Calculated properties

We ran r2SCAN+rVV10 on the reaction [C6H5N]H* + Hf(OtBu)4 → [C6H5N]Hf(OtBu)3* + tBuOH (Hf(OtBu)4 = tetrakis(tert-butoxo)hafnium) at a full inhibitor layer of aniline (bound by aniline + OH* → C6H6N* + H2O; 4.2 per nm²) on amorphous HfO₂ surface with an OH density of 6.7 nm⁻² (1.19 nm² surface unit cell) (remark: not checked against measurements; from a constrained structure, not a true saddle; one patch of a glass that a learned potential made; the products lie above the transition state) and found that its E_TS relative to the separated reactants is 1.84 eV. We ran HSE06 on r2SCAN+rVV10 geometries on Ti-alloyed polar Pca2₁ ZrO₂ with Ti on 6.25% of cation sites (epitaxially strained to the (001) plane of the polar phase at -2% biaxial strain, in its own lowest-energy orientation, single Zr₃₀Ti₂O₆₄ SQS) (remark: not checked against measurements) and found that its relative energy with respect to the ferroelectric Pca2_1 film is -17.6 meV per formula unit. When Re on Zr's site in free-standing monolayer 1T-ZrS2 is calculated with rev-vdW-DF2 (remark: such values missed their lab check), the double donor level (+2/+1) above E_v is -0.17 eV, the double donor level (+2/+1) below E_c is 1.31 eV, the Fermi-level position of the +2/+1 charge-state transition, with the vacuum level as zero is -6.77 eV, the donor level (+1/0) above E_v is 0.09 eV, the donor level (+1/0) below E_c is 1.05 eV and the Fermi-level position of the +1/0 charge-state transition, with the vacuum level as zero is -6.50 eV. When a pair of neutral Ne and In atoms in vacuum (lowest-lying electronic state obtained) is calculated with scalar-relativistic r2SCAN, the energy separation of the two lowest-lying electronic configurations found at an internuclear distance of 2.6 Å is 0.49 eV, the energy separation of the two lowest-lying electronic configurations found at an internuclear distance of 2.8 Å is 0.33 eV and the energy separation of the two lowest-lying electronic configurations found at an internuclear distance of 3 Å is 0.22 eV. When the reaction N-H* + MoF6 → N-MoF5* + HF on amorphous Si₂N₂O (1.7 NH₂/nm², 3.4 OH/nm², 3.4 NH/nm²) (1.18 nm² surface unit cell) is calculated with rev-vdW-DF2//r2SCAN+rVV10 (remark: not checked against measurements; its edge-sharing tetrahedra may be unusually reactive; one patch of a glass that a learned potential made; other bonds change too; the adsorbed by-product has given its proton to another atom; the slab has a lower form), the ΔE_r for forming the adsorbed products from the non-interacting reactants is -0.92 eV and the E_des of the gaseous product is 1.00 eV. We ran r2SCAN meta-GGA on an O atom (bonded to 2 In and 2 Ga at 1.86 to 2.49 Å) in indium gallium oxide (amorphous, 2 In per 1 Ga) (quenched structure 1, no defects) (remark: such values missed their lab check; a learned potential made the glass; the sign means little, as η is near 1) and found that its ¹⁷O QCC (C_Q) is 4.04 MHz and its quadrupole asymmetry parameter η is 0.94. When the encounter complex for gas-phase conversion of NbI₅ and AlH₃ into NbHI₄ and AlH₂I by ligand exchange (singlet spin state) is calculated with PBE0-D3(BJ)//ωB97X-D3(BJ) (remark: not checked against measurements), the 298 K enthalpy referenced to the isolated reactants is -47.9 kJ/mol. When a pair of neutral Ru and Cd atoms in vacuum (zero of energy at infinitely separated atoms, lowest electronic state obtained) is calculated with scalar-relativistic Hartree-Fock (remark: not checked against measurements), the potential energy of interaction with the atoms 0.35 Å apart is 8372.5 eV, the potential energy of interaction with the atoms 0.4 Å apart is 5738.5 eV, the potential energy of interaction with the atoms 0.45 Å apart is 4106.0 eV, the potential energy of interaction with the atoms 0.5 Å apart is 3039.5 eV, the potential energy of interaction with the atoms 0.6 Å apart is 1742.9 eV and the potential energy of interaction with the atoms 0.7 Å apart is 1006.8 eV. We ran rev-vdW-DF2 on F adlayer on the W(110) surface (1.14 nm² surface supercell) and found that its average formation energy per adsorbate at a coverage of 16.7 nm⁻², relative to gas-phase F₂ is -3.74 eV, its average formation energy per adsorbate at a coverage of 17.6 nm⁻², relative to gas-phase F₂ is -3.70 eV and its average formation energy per adsorbate at a coverage of 19.3 nm⁻², relative to gas-phase F₂ is -3.46 eV. We ran transition-state theory on rev-vdW-DF2//r2SCAN+rVV10 on the reaction [C5H9O2]* + Ru(tmm)(CO)3 → [C5H9O2]Ru(tmm)(CO)2* + CO (Ru(tmm)(CO)3 = tricarbonyl(trimethylenemethane)ruthenium) at a full inhibitor layer of pivalic acid (bound by tBuCOOH → C5H9O2* + ½ H2; 3.8 per nm²), less one molecule per cell, on bare Ru(0001) surface (in-plane cell area 1.57 nm², pressure of the gas 10 Pa) (remark: not checked against measurements; from a constrained structure, not a true saddle; the products lie above the transition state; the separated products may be too high; with estimated vibrations) and found that its log10(r_net / s⁻¹) per site at 150 °C, competing reactions neglected is -12.9, its log10(r_net / s⁻¹) per site at 250 °C, competing reactions neglected is -10.3 and its log10(r_net / s⁻¹) per site at 350 °C, competing reactions neglected is -8.6. When V_O near the orthorhombic Hf₀.₅Zr₀.₅O₂(100)/amorphous SiO₂ interface (1.8 Å into the orthorhombic Hf0.5Zr0.5O2 from interface 1, at a site bonded to 2 Hf + 1 Zr, Fermi level at the VBM of orthorhombic Hf0.5Zr0.5O2, against O2 molecules) is calculated with HISS (remark: one site in one model; the defect moves or rebonds away from this site; not checked against measurements), the formation energy, charge state +2 is -4.58 eV. We ran HSE06+D3(BJ)//r2SCAN+rVV10 on one Mo adatom on Si(110):H (one H on each surface Si) (incl. any reaction with the surface) (remark: the same calculation in r2SCAN+rVV10 missed its lab check; it reacts with the surface, and a lower structure may well be missing) and found that its energy required to remove the adatom from the surface to vacuum as a free atom is 2.97 eV. When gaseous Al(NEt2)3 (name: tris(diethylamido)aluminium) is calculated with PBE0-D3(BJ)//ωB97X-D3(BJ), the vertical ionization energy is 7.18 eV. When the reaction Mo((CH3)3CN)(N(CH3)2)* → Mo(N(CH3)2)* + (CH3)3CN* on Mo/N-terminated β-Mo2N(001) is calculated with RPBE//rev-vdW-DF2 (remark: the program warned about an electronic state; a much lower path may exist; an earlier saddle may be higher), the forward barrier E_a,fwd, referenced to the adsorbed reactant is 1.78 eV. When a single Rh adatom on Rh(111) with Sn in a quarter of its top layer is calculated with transition-state theory on PBEsol (remark: not checked against measurements; the added element's arrangement is assumed), the hop frequency per pathway in the easiest direction at 25 °C is 5.6e+06 s⁻¹, the hop frequency per pathway in the easiest direction at 100 °C is 6.9e+07 s⁻¹, the hop frequency per pathway in the easiest direction at 250 °C is 1.2e+09 s⁻¹ and the hop frequency per pathway in the easiest direction at 400 °C is 5.9e+09 s⁻¹. We ran LAK on r2SCAN geometries on an O atom (bonded to 1 Ga and 2 Zn; 3.81 Å from the defect) at interstitial H (charge +1; as a hydroxyl; nearest metals In at 2.4 Å, Zn at 2.5 Å, Zn at 2.6 Å, In at 2.6 Å and Ga at 2.7 Å) in glassy InGaZnO₄ (remark: such values missed their lab check; a learned potential made the glass; the sign means little, as η is near 1) and found that its ¹⁷O QCC (C_Q) is 2.24 MHz. We ran RPBE + Boltzmann transport with electron-phonon scattering on LuSi (Cmcm) (axis convention c < a < b) (remark: the same calculation in r2SCAN missed its lab check on Hall coefficients for a constant mean free path; so anisotropic that a polycrystal's value can lie far from the mean) and found that its weak-field ordinary Hall coefficient at 295 K with the magnetic field along the a axis is 0.614 ×10⁻¹⁰ m³/C, its normal Hall coefficient at 295 K (low field along b, negative for n-type conduction) is 2.21 ×10⁻¹⁰ m³/C, its weak-field ordinary Hall constant at 295 K for a c-axis field (positive if hole-like) is 7.00 ×10⁻¹⁰ m³/C, its low-field ordinary Hall constant at 295 K, averaged over field directions (positive if hole-like) is 3.27 ×10⁻¹⁰ m³/C and its phonon-limited Hall mobility at 295 K from direction-averaged transport coefficients is 16 cm² V⁻¹ s⁻¹. When gaseous ZrCp(NH2)3 (name: triamido(cyclopentadienyl)zirconium) is calculated with B2GP-PLYP-D3(BJ)//ωB97X-D3(BJ) (remark: not checked against measurements; more diffuse functions might bind the anion more; the ion is at best metastable), the adiabatic electron affinity E_ea is -0.47 eV and the anion VDE is -0.02 eV. We ran scalar-relativistic r2SCAN on an isolated pair of neutral Sr and Hg atoms (lowest electronic state found, classical scattering by the repulsive part of the potential, Sr striking Hg at rest, by laboratory energy) (remark: not checked against measurements) and found that its nuclear stopping cross-section ε_n at an incident energy of 144 eV is 330 eV Å², its nuclear stopping cross-section ε_n at an incident energy of 431 eV is 631 eV Å², its nuclear stopping cross-section ε_n at an incident energy of 1437 eV is 1210 eV Å² and its nuclear stopping cross-section ε_n at an incident energy of 4310 eV is 1990 eV Å². We ran RPBE on rescaled r2SCAN geometries on a free-standing 1.78 nm thick (110) film of Mo (Im-3m) (8 atomic layers, with 7.1 F atoms/nm² adsorbed in an ordered layer on the top face) (remark: this method missed its lab check on elements' work functions) and found that its average work function of the top and bottom surfaces is 4.71 eV. When the C-O pair (CSi–OC) in 4H-SiC (4H polytype, charge +2, on the Si site with 4 C at 1.88 to 1.89 Å and the C site with 4 Si at 1.88 to 1.90 Å, atom: Si with 1 O at 1.84 Å and 3 C at 1.84 to 1.86 Å, 1.8 Å from the defect) is calculated with r2SCAN ΔSCF (remark: such values missed their lab check; the frozen core may make Si's shifts 10 to 20% too large), the Si 2p core-level shift relative to the same site in the perfect crystal is 1.70 eV, the Si 2p BE shift referenced to the mean over Si sites in the pristine host is 1.68 eV, the initial-state contribution to the Si 2p core-level shift relative to the same site in the perfect crystal is 1.58 eV and the final-state relaxation contribution to the Si 2p BE shift from the perfect-lattice value at the same site is 0.12 eV. We ran HSE06 on r2SCAN geometries on a Ga atom (bonded to 4 O; 2.59 Å from the defect) at interstitial H (charge -1; as H on metal; nearest metals Zn at 1.7 Å, Zn at 1.7 Å, Ga at 2.6 Å, Zn at 2.7 Å and Ga at 3.0 Å) in amorphous InGaZnO_x (In/Ga/Zn molar ratio 1/3/6) (remark: such values missed their lab check; a learned potential made the glass; usually not the lowest form at this charge) and found that its ⁷¹Ga quadrupole coupling constant (C_Q) is 20.3 MHz. When monoclinic P21/c ZrO₂ (at zero stress) is calculated with HSE06 on r2SCAN+rVV10 geometries (remark: not checked against measurements), the highest occupied level relative to that of the polar Pca2_1 phase, aligned at the anions is 0.00 eV and the CBM relative to the polar Pca21 phase's CBM, anion-aligned is -0.29 eV. We ran rev-vdW-DF2 on MoO₂Br₂ adspecies on the Si termination of tetragonal MoSi₂(112) (remark: this method missed its lab check; some starts fell apart, so it may be short-lived) and found that its adsorption energy ΔE_ads (exothermic negative) is -3.04 eV and its formation energy w.r.t. Mo(s) + HBr(g) + H₂O(g) + H₂(g) is -3.67 eV.